Compound, Space group, Theory, Remark, Result
Ba3As14(010) (P21/c) on top of KErTe2(10-14) (R-3m), -, r2SCAN+rVV10 with HSE06 band edges, 4f levels left out, valence offset (film less substrate) -0.594 eV; conduction offset (film less substrate) -0.483 eV
Pu6In2C, Fm-3m, r²SCAN, -, energy of formation -0.44 eV/atom
bilayer with PtS2 on top of Mo0.75W0.25Te2, -, r2SCAN+rVV10 with HSE06 band edges, -, electron barrier from the lower sheet into the upper -0.494 eV
C2/m HgCdO2(100) on P63mc ZnO(10-10), -, r2SCAN+rVV10, -, work of separation 0.936 J/m²; shortest distance across 2.04 Å; interface dipole -0.266 eV